Calculated properties

1. TaNiSi (R-3m), (11-20) surface, 5.8 Å film: HSE06 hybrid DFT DOS within ~0.2 eV of EF 0.453 states/eV per atom
2. ScGe, (001) film, about 10 Å thick, with Zr for the outermost Sc: DFT-LDA DOS within ~0.2 eV of EF 0.510 states/eV per atom
3. GeSiCSn (Pmm2), (100) surface, 12.6 Å film: HSE06 hybrid DFT DOS within ~0.2 eV of EF 0.115 states/eV per atom
4. Al2Ni3PdHf2 (P3m1), (11-20) facet, 10.2-Å-thick slab: MS-B86bl DOS within ~0.2 eV of EF 0.668 states/eV per atom
5. ScAg8 (I4/mmm), (110) surface, 18.3 Å film: r2SCAN+SOC DOS within ~0.2 eV of EF 0.462 states/eV per atom
6. CuBa2O3 (Immm), (100) facet, 7.5-Å-thick slab: r2SCAN meta-GGA DOS within ~0.2 eV of EF 0.237 states/eV per atom
7. Bi2U (P4/nmm), (100) facet, 8.8-Å-thick slab: GGA-PBEsol (remark: not the ground state) DOS within ~0.2 eV of EF 2.678 states/eV per atom, spin polarization ratio near the Fermi energy 76.49 %, maximum local spin moment 2.272 Bohr magnetons
8. Sc6GeS5 (C2/m), (010) facet, 16.5-Å-thick slab: TM DOS within ~0.2 eV of EF 0.517 states/eV per atom